Simulation summary

Task: estimate the r2SCAN+rVV10 result for a Pca2_1 ZrO2 (001) slab in vacuum (3 cation layers) (polar c axis, 1 O²⁻ moved from the negative face to the positive face per 1×2 surface supercell of 53 Å²) (remark: not checked against measurements; it may have no barrier to the lower form; only metastable).
Answer: interlayer spacing between cation layers 1 and 2 (numbered from the positively polarized surface) 2.544 Å and interlayer spacing between cation layers 2 and 3 (numbered from the positively polarized surface) 2.514 Å

Task: estimate the r2SCAN+rVV10 result for an M-phase (P21/c) Hf0.5Zr0.5O2 (001) film with 6 layers of metal ions and vacuum on both sides (Hf and Zr ordered on alternate planes, bare slab biaxially strained by +1.5%) (remark: not checked against measurements).
Answer: interlayer spacing between cation layers 1 and 2 (numbered from the surface with the higher vacuum level) 2.613 Å, interlayer spacing between cation layers 2 and 3 (numbered from the surface with the higher vacuum level) 2.600 Å, interlayer spacing between cation layers 3 and 4 (numbered from the surface with the higher vacuum level) 2.594 Å, interlayer spacing between cation layers 4 and 5 (numbered from the surface with the higher vacuum level) 2.601 Å and interlayer spacing between cation layers 5 and 6 (numbered from the surface with the higher vacuum level) 2.615 Å

Task: estimate the r2SCAN+rVV10 result for a t-HfO2 (001) slab in vacuum (P42/nmc, 6 cation layers) (orientation given for a 3.6 × 3.6 × 5.2 Å bulk cell, each surface carrying 1 adsorbed HCl per 25 Å²) (remark: not checked against measurements; the film left that phase as it relaxed, and what it became depends on the search; sensitive to the arrangement of H).
Answer: interlayer spacing between cation layers 1 and 2 (numbered from the surface with the higher vacuum level) 2.654 Å, interlayer spacing between cation layers 2 and 3 (numbered from the surface with the higher vacuum level) 2.648 Å, interlayer spacing between cation layers 3 and 4 (numbered from the surface with the higher vacuum level) 2.645 Å, interlayer spacing between cation layers 4 and 5 (numbered from the surface with the higher vacuum level) 2.645 Å and interlayer spacing between cation layers 5 and 6 (numbered from the surface with the higher vacuum level) 2.623 Å